First-principles data

Formula; Space group; System; Method; Remark; Result
ureyite (NaCrSi2O6); -; (110) slab, terminated by O over CrO; r2SCAN+U; -; μ_loc (topmost Cr atoms) 2.31 μB
KBePO4 (potassium beryllium phosphate); Pna2_1; Al_Be defect; HSE06; -; "ε(+/−) − Ev 5.70 eV; Ec − ε(+/−) 1.51 eV"
Gd0.5Bi0.5VO4; I41/amd; random alloy; r²SCAN; -; "ΔE_mix 1.3 meV atom⁻¹; interaction parameter Ω 0.032 eV per shared site; net magnetic spin moment μ_spin 0.00 μB/atom; crystal density 5.88 g/cm^3; departure of the cell volume from Vegard's law (positive if larger) 0.0 %"
ordered BeGeAs0.5P1.5; C2; V_As defect, at the chemical potential limit most favorable to the defect; r2SCAN with HSE06 band edges; -; midgap formation energy 1.93 eV
cuprite cuprous oxide; -; interstitial Pt (Pt_i) diffusion, neutral charge state; r²SCAN; The lowest form's or the saddle's largest moves, in the smaller cell and then in HSE06, add up to over 0.8 Å, so HSE06's value is less sure; 3D migration energy barrier Em 0.54 eV
rock salt barium selenide; -; Br_Se defect, at the chemical potential limit most favorable to the defect; r2SCAN+rVV10 with HSE06 band edges; -; midgap formation energy -1.21 eV
ordered Zr0.25Ti0.75Sb(10-11); R3; terminated by Ti over Sb, Sb, Ti and Zr; r²SCAN; -; workfunction 4.3 eV
Sc2SeS; R3m; (10-11) surface, ending in Se over Sc; r²SCAN; -; workfunction 4.1 eV
cubic yttrium oxide; Ia-3; Li_Y defect, Wyck. 8a, frac. coords. 0 0 0; r2SCAN with HSE06 band edges; -; "ε(2+/+) − Ev 0.92 eV; Ec − ε(2+/+) 4.73 eV; ε(−/2−) − Ev 1.62 eV; Ec − ε(−/2−) 4.04 eV"
baddeleyite-type niobium oxynitride; -; F_O defect; DD-RSH-CAM; -; "ε(+/0) − Ev 2.80 eV; Ec − ε(+/0) 0.02 eV"
Sr5Ti2N6; C2/c; Al_Ti defect; r2SCAN with HSE06 band edges; -; photoluminescence linewidth at 300 K for recombination of a conduction-band electron with the defect in charge state 0 0.42 eV
CuMoTeO6; P2_12_12; -; r2SCAN+rVV10; -; "distance to the convex hull 25 meV atom⁻¹; cohesive energy of the solid 4.78 eV per atom; crystal density 5.53 g/cm^3; ΔHf (incl. SOC) -1.468 eV per atom"
CaAs; P-62m; V_As defect, 4h (1/3, 2/3, z) site with z = 0.22, growth conditions minimizing the defect formation energy; r2SCAN+rVV10 with HSE06 band edges; -; midgap formation energy 0.50 eV
Ca3Ag8; Im-3m; Ag and Ca on each other's sites, charge: 0; r²SCAN; -; formation energy of a pair of neighbouring anti-site defects 0.97 eV
GdNi4B; P6/mmm; (10-11) surface, ending in Gd over Ni and, on the other side, ending in Ni over Ni and 2 Ni; r²SCAN; -; "avg. surface energy γs 2.11 J/m²; azimuthally averaged mean surface stress (tensile > 0) 1.5 N/m"
SiAs4Se8; F-43m; Se_i defect; r2SCAN+rVV10 with HSE06 band edges; -; "zero-phonon line for hole capture in charge state +1 0.65 eV; lattice relaxation energy for hole capture by the +1 charge state 0.37 eV; mean phonon energy Eph for capture of a hole by the +1 charge state 15 meV; Huang–Rhys factor (lower bound) for hole capture in the +1 charge state 24.2; classical hole capture barrier (q = +1) 0.05 eV"
alpha-gallium fluoride(11-20); -; terminated by half a layer of F over half a layer of F and F, from the bulk band edges; HSE06; -; CBM depth below vacuum 5.8 eV
kesterite AgCuZnSnSe4; -; F_Se defect, at the chemical potential limit most favorable to the defect; r2SCAN+rVV10 with HSE06 band edges; -; midgap formation energy 1.36 eV
K2SrCr2O8; R-3m; (0001) surface, ending in K over 3 O; r²SCAN; -; surface formation energy 0.3 J/m²
Gd2Ti2O7 (gadolinium titanate); C2/m; (010) slab, terminated by Gd over 2 O; r²SCAN; -; outward shift δz of outer Gd atoms with respect to mid-slab -0.23 Å
BaPt2Ga2; P21/c; Ga and Pt on each other's sites, charge: 0; r²SCAN; -; formation energy of a pair of neighbouring anti-site defects 1.83 eV
Sr4RhTaO8; Cmmm; V_Rh defect; HSE06; -; "ε(2−/3−) − Ev 0.96 eV; Ec − ε(2−/3−) 2.54 eV"
sulvanite copper niobium sulfide; -; Nb_Cu defect, at the chemical potential limit most favorable to the defect; r2SCAN with HSE06 band edges; -; midgap formation energy 3.25 eV
MnAl2(PO4)2(OH)2·8H2O; P-1; -; r2SCAN+U; -; "distance to the convex hull 1 meV atom⁻¹; crystal density 2.35 g/cm^3"